First-principles data

Task: estimate the r2SCAN+rVV10 result for RaSiO2S in P212121.
Answer: volume 21 Å³ per atom

Q: What does r2SCAN+rVV10 give for Rb2Ge2O3 in R-3m?
A: The volume is 20 Å³ per atom.

Q: What does r²SCAN give for AcHfTaO6 in P312?
A: The volume is 15 Å³ per atom.

Q: What does r2SCAN+rVV10 give for AgAsSe in Pnma?
A: The volume is 25 Å³ per atom.

Q: What does HSE06 give for Cs2NaTlW2O8 in P3m1?
A: The volume is 20 Å³ per atom.

Q: What does r2SCAN+rVV10 give for Cs2AlCl5 in C2/m?
A: The volume is 31 Å³ per atom.

Q: What does r²SCAN give for Th3NbInSn4 in Cmcm?
A: The volume is 27 Å³ per atom.

Task: estimate the r2SCAN+rVV10 result for Cs2TcNCl5 in I4mm.
Answer: volume 28 Å³ per atom